Q: What does PBEsol ΔSCF on r²SCAN+rVV10 geometries give for a surface Zn atom (bonded to 3 O, and to Cl of the adsorbate; 0.8 Å below the adsorbate-free surface's top heavy atom) beside intact adsorbed AlMe2Cl on amorphous InGaZnO$_{4}$ surface at a coverage of 6.9 OH per nm² (adsorbate coverage of 0.86 per nm²) (remark: its lab check passed, but had no case like this; one small patch, and a learned potential made the glass; the surface is metastable, as it has a lower form; its calibration, in a metal, may not carry over; a bond of the surface opens)?
A: The Zn 2p3/2 XPS peak position on a binding-energy scale zeroed at the adsorbate-free surface's vacuum level and calibrated with one measured line is 1026.41 eV.